Computed values

We ran PBEsol on SnGeSi4 (I-4m2, No. 119) ([110], [001] shear strain component = +3.6%) and found that its strain energy per atom is 5.500 meV atom⁻¹ and its shearing stress is 2.168 GPa.